gaseous ZrO, name: zirconium monoxide by binary-encounter-Bethe (BEB) theory on Hartree-Fock orbitals with an ωB97M-V threshold (remark: not checked against measurements; its ionization threshold is unsure; Hartree-Fock's electronic state may differ from DFT's; a ground state's spin is unsure; spin-contaminated) → Maxwellian EII rate coefficient at kT_e = 2 eV 1.7e-15 m³/s, Maxwellian EII rate coefficient at kT_e = 3 eV 6.9e-15 m³/s, Maxwellian EII rate coefficient at kT_e = 5 eV 2.5e-14 m³/s, Maxwellian EII rate coefficient at kT_e = 10 eV 8e-14 m³/s
a-InGaZnO<sub>4</sub> (low density, 5.24 g/cc), Ga atom (bonded to 4 O at 1.82 to 1.89 Å) (the highest in coupling of 3 such), pristine, quenched model 7 by r2SCAN meta-GGA (remark: such values missed their lab check; a learned potential made the glass) → NQCC C_Q for Ga-71 34.3 MHz, asymmetry η<sub>Q</sub> of the quadrupole coupling tensor 0.45
a free-standing (0001) film of 2 cation layers cut from wurtzite (P63mc) AlN, 2×2 cell, with 3 × (OH⁻ added on the positive face and H⁺ added on the negative face) per 33 Å² cell, faces named by its polarization as cut by PBEsol on r2SCAN+rVV10 geometries (remark: not checked against measurements; the film left that phase as it relaxed, and what it became depends on the search; the phase may yet survive in DFT; sensitive to the arrangement of H) → vacuum level (VL) offset of the +P face with respect to the −P face 0.60 eV
MeSH adsorbed on α-cristobalite SiO2(101) with 4.9 single silanols per nm², coverage 0.61 per nm², intact by rev-vdW-DF2//r2SCAN+rVV10 (remark: the same calculation in r2SCAN+rVV10 missed its lab check) → adsorption energy, defined as E(adsorbate/surface) − E(surface) − E(free adsorbate) -0.51 eV
PdAl2 (space group Fm-3m), (001) top surface, current along [110], single crystal with fully diffuse surfaces by r2SCAN + a Boltzmann size-effect model (remark: not checked against measurements; its bulk resistivity comes from a calculation that missed its lab check) → 295 K resistivity of a square nanowire, 5 nm × 5 nm cross-section 23.1 μΩ·cm, 295 K resistivity of a square nanowire, 10 nm × 10 nm cross-section 14.4 μΩ·cm, 295 K resistivity of a square nanowire, 20 nm × 20 nm cross-section 10.0 μΩ·cm
monoclinic HfO<sub>2</sub> (space group P2<sub>1</sub>/c), Y<sub>Hf</sub>, q = +1, S = 1, approximate C1 symmetry by PBEsol on HSE06 geometries (remark: a lower, rearranged state exists) → combined contribution of all hafnium atoms to the net spin magnetisation -0.07 electrons, combined contribution of all oxygen atoms to the net spin magnetisation 2.07 electrons, combined contribution of all yttrium atoms to the net spin magnetisation 0.00 electrons
amorphous Al<sub>2</sub>O<sub>3</sub> with 7.2 OH/nm², reaction [C2H2N3]* + Mo(CO)6 → [C2H2N3]Mo(CO)5* + CO at a full inhibitor layer of 1,2,4-triazole (bound by triazole + OH* → C2H2N3* + H2O; 2.7 per nm²), slab cell with a surface area of 1.11 nm² by r2SCAN+rVV10 (remark: an unconfirmed saddle; one patch of a glass that a learned potential made; the slab has a lower form) → net Bader charge of the reacting N atom at the TS -1.21 e, net Bader charge of the reacting Mo atom at the TS 1.45 e, net Bader charge of the reacting C atom at the TS 1.12 e
gaseous CFClBr2⁺, doublet, rearranged, cation of: dibromochlorofluoromethane by ωB97X-D3(BJ) → C partial atomic charge (Hirshfeld) 0.12 e, F partial atomic charge (Hirshfeld) 0.01 e, Cl partial atomic charge (Hirshfeld) 0.15 e, Hirshfeld charge on each Br atom 0.36 e, Hirshfeld atomic spin population of carbon 0.02, Hirshfeld atomic spin population of fluorine 0.00
hexagonal TaSi<sub>2</sub> (space group P6<sub>2</sub>22), Ge<sub>Ta</sub> by PBEsol on r2SCAN geometries (remark: not checked against measurements) → Ge impurity formation energy, referenced to bulk Ge and bulk Ta 4.59 eV
F* on Ru(0001), lowest-energy site at a coverage of 1.7 F/nm² by rev-vdW-DF2 → F local vibrational mode (LVM) frequency, lowest of three, host frozen 83 cm^-1, second lowest of the three F normal-mode frequencies in a rigid host 99 cm^-1, highest of three vibrational eigenfrequencies with only the F atom free to move 340 cm^-1
the reaction Mo((CH3)3CN)2Cl2* → Mo((CH3)3CN)Cl2* + (CH3)3CN* on Mo(110) by rev-vdW-DF2 (remark: this method missed its lab check; the barrier may be far too high, as the path may not begin at the reactant's lowest pose; it probably has a faster way to split; further bonds break past the saddle) → E<sub>a</sub> from the adsorbed reactant 0.43 eV, E<sub>TS</sub> relative to the gas-phase reactant -5.10 eV
monoclinic Ga<sub>2</sub>O<sub>3</sub>, S<sub>O</sub>, neutral defect on the three-coordinate oxygen site adjoining two Ga-centered octahedra, averaged over crystal directions by PBEsol (partly with r2SCAN force constants) + T-matrix and Boltzmann transport (remark: the same calculation in r2SCAN missed its lab check) → defect concentration at which κ<sub>latt</sub>(300 K) is 10% below its defect-free value 1.6e+20 cm⁻³
6-fold site of α-AlF<sub>3</sub>(01-12), ligand transfer F* + SiCl4 → Cl* + SiFCl3, which hands Cl to a top Al atom (originally bonded to 6 F), A = 1.92 nm² per surface cell by r2SCAN+rVV10 → zero-point energy correction to the pre-reaction adsorption energy 0.03 eV, reaction ZPE change, ΔZPE_rxn (separated products minus separated reactants) 0.00 eV
surface reaction CoCl<sub>2</sub>(ads) + Zn(ads) → CoCl(ads) + ZnCl(ads) on Co(0001) by rev-vdW-DF2 (remark: this method missed its lab check; the saddle is only one stage's, and another may be higher; DFT didn't follow the whole path; the saddle is mainly another motion than the bond's breaking) → reaction barrier referenced to the separately adsorbed reactants 0.41 eV
4H-SiC, (F<sub>C</sub>–Vac<sub>C</sub>) defect complex, 4H polytype, charge +2, spin 1/2, on the quasi-cubic site of C and the quasi-cubic site of C, about C1 symmetry, nucleus: C with 4 Si at 1.87 to 1.89 Å, 1.87 Å from the atom with the most spin by PBEsol on HSE06 geometries → ¹³C isotropic hyperfine parameter a<sub>iso</sub> 21.9 MHz, axial component b of the carbon-13 hyperfine tensor (A∥ = a + 2b) 5.15 MHz, spin density integrated over the atom's Voronoi cell 0.054 electrons
amorphous InGaZnO_x (In/Ga/Zn molar ratio 4/2/3), O atom (neighbours Ga at 1.92 Å (which has 4 O), Zn at 1.96 Å (3 O), Zn at 2.00 Å (4 O), Zn at 2.13 Å (4 O); 2.62 Å from the defect) at an O vacancy holding one H (charge +1; as H on metal; the missing O was bonded to 2 In and 2 Zn; nearest metals In at 2.0 Å, Zn at 2.2 Å, In at 2.3 Å, Zn at 2.6 Å and In at 3.4 Å) by LAK on r2SCAN geometries (remark: such values missed their lab check; a learned potential made the glass) → ¹⁷O QCC (C_Q) 1.66 MHz, asymmetry η<sub>Q</sub> of the quadrupole coupling tensor 0.66
clean wurtzite ZnO(10-10) surface, etch step HCl(g) → Cl (on 1 Zn) + H (on 1 O) (HCl splitting its H-Cl bond, starting over Zn and O), 1.34 nm² slab model by r2SCAN+rVV10 → zero-point energy correction to the reaction energy relative to the separated reactants 0.15 eV
reaction ZnH(SiH<sub>3</sub>)(g) + e⁻ → Zn(SiH<sub>3</sub>)(g) + H⁻(g) by CCSD(T)//ωB97X-D3(BJ) (remark: not checked against measurements) → thermochemical reaction threshold ΔE(0 K) 2.54 eV
bare TiN(100) surface, reaction [C2H3O2]* + WF6 → F* + [C2H3O2]WF5* at a full inhibitor layer of acetic acid (bound by AcOH → C2H3O2* + ½ H2; 5.6 per nm²), slab cell with a surface area of 1.78 nm² by optB88-vdW//r2SCAN+rVV10 (remark: not checked against measurements) → adsorbed-product state energy with respect to the isolated reactants -0.64 eV
clean platinum (111) surface, reaction [C4H9S]* + Ru(tmm)(CO)3 → [C4H9S]Ru(tmm)(CO)2* + CO (Ru(tmm)(CO)3 = tricarbonyl(trimethylenemethane)ruthenium) at a full inhibitor layer of butanethiol (bound by BuSH → C4H9S* + ½ H2; 5.4 per nm²), in-plane cell area 1.67 nm², pressure of the gas 10 Pa by transition-state theory on rev-vdW-DF2//r2SCAN+rVV10 (remark: not checked against measurements; from a constrained structure, not a true saddle; with estimated vibrations) → log10 of the rate constant from the adsorbed state in s⁻¹ at 250 °C -38.4
free-standing (001) slab of monoclinic (P21/c) ZrO<sub>2</sub> with 6 cation layers, 2 NH<sub>3</sub> adsorbed on each surface per 27 Å² cell by one-shot HSE06 on r2SCAN+rVV10 orbitals and geometries (remark: this method missed its lab check; sensitive to the arrangement of H; the k-mesh can miss a band edge) → depth of the bulk valence band maximum below the average of the two surface vacuum levels 5.39 eV
dimerized Si(100)-(2×1) surface saturated with one H atom per dimer atom, SiH2I2 adsorbed, slab cell with a surface area of 1.18 nm² by transition-state theory on HSE06-D3(BJ)//r2SCAN+rVV10 (remark: not checked against measurements) → log10 of the first-order rate constant for molecular desorption in s⁻¹ at 150 °C 10.8, log10 of the first-order rate constant for molecular desorption in s⁻¹ at 250 °C 12.0, log10 of the first-order rate constant for molecular desorption in s⁻¹ at 350 °C 12.8
HI* dissociation to H* and I* on the Si-terminated Mo<sub>3</sub>Si(110) surface by r2SCAN+rVV10//rev-vdW-DF2 (remark: not checked against measurements) → reaction energy for separately adsorbed reactants and products -1.04 eV